## 4H-SiC in P63mc, F on C's site next to P on Si's site, 4H polytype, charge +1, spin 1/2, on the hexagonal site of Si and the quasi-cubic site of C, about C1 symmetry, nucleus: C with 1 P at 1.87 Å and 3 Si at 1.88 to 1.91 Å, 4.88 Å from the atom with the most spin
PBEsol on HSE06 geometries results
A_iso(¹³C): 34.8 MHz
dipolar part of the ¹³C hyperfine interaction, (A∥ − A_iso)/2: 2.46 MHz
∫(ρ↑ − ρ↓) dV over the atom's Voronoi cell: 0.032 electrons

## reaction Ti(CH3C(CH2)CH3)CpCl2* → TiCpCl2* + CH3C(CH2)CH3* on Al-terminated Al3Ti(110)
optB88-vdW//rev-vdW-DF2 results
remark: this method puts whole depositions too far uphill
Δ_rE for separately adsorbed species: -0.90 eV